Task: estimate the DFT-r2SCAN result for an O atom (bonded to 2 Ga and 1 Zn; to 1 In, 2 Ga and 1 Zn without the defect; 2.67 Å from the defect) at an O vacancy (charge +2; the missing O was bonded to 2 Ga and 1 Zn; nearest metals Ga at 2.3 Å, Zn at 2.6 Å, Ga at 3.0 Å, Ga at 3.4 Å and Zn at 3.4 Å) in a-InGaZnO4 (remark: such values missed their lab check; a learned potential made the glass).
Answer: ¹⁷O quadrupole coupling C_Q (eQV_zz/h) 5.08 MHz and quadrupolar asymmetry parameter ηQ 0.37